DFT results

r²SCAN with HSE06's shift gives glassy B0.61Si0.26Li0.13O1.5 (remark: a learned potential made the glass) a calculated Tauc gap of 7.65 eV and a refractive index at 633 nm of 1.480.
r²SCAN with HSE06's shift gives glassy As15Ge37Sb13Te35 (remark: a learned potential made the glass; this method failed a lab check: Tauc gap, between like materials) a calculated Tauc gap of 0.441 eV.